DFT results

Crystal & Symmetry & System & Method & Remark & Mean electron effective mass [m_e] \\
\hline
ZrSn3S7Se & No. 6 & 2D sheet, 1-layer-thick film & rVV10 & doubtful: the gap is so narrow that the bands may be inverted & 0.35 \\
Sr2Ca3Bi2O2 & No. 115 & - & PBEsol & - & 0.15 \\
Fr3IrF6 & No. 225 & - & PBEsol & - & 0.36 \\
Cd5SSe2Te2 & No. 8 & - & r2SCAN+D4 & - & 0.10 \\
Sn4Ge10SiC & P1 & - & MGGAC & doubtful: the gap is so narrow that the bands may be inverted & 0.07 \\
Cd3HgSe2S2 & No. 38 & - & WC & - & 0.05 \\
GeAs2Te4 & No. 166 & - & r²SCAN & doubtful: the gap is so narrow that the bands may be inverted & 0.05 \\
RbCrSe2 & No. 164 & - & r²SCAN & - & 0.47 \\